Calculated properties

* UBC [Cmcm]: LDA depth of absorption at 30.4 nm by TDDFT 17.4 nm, depth of absorption at 58.4 nm by TDDFT 8.8 nm, reflectance at 30.4 nm by TDDFT 2.77 %, reflectance at 58.4 nm by TDDFT 13.6 %
* RbBiS$_{2}$ [R$\bar{3}$m]: LDA depth of absorption at 30.4 nm by TDDFT 50.2 nm, depth of absorption at 58.4 nm by TDDFT 15.6 nm, reflectance at 30.4 nm by TDDFT 0.19 %, reflectance at 58.4 nm by TDDFT 3.7 %, depth of absorption at 30.4 nm over that at 58.4 nm 3.2
* EuOsB$_{4}$ [Cmmm]: LDA depth of absorption at 30.4 nm by TDDFT 23.6 nm, depth of absorption at 58.4 nm by TDDFT 8.6 nm, reflectance at 30.4 nm by TDDFT 1.91 %, reflectance at 58.4 nm by TDDFT 14.7 %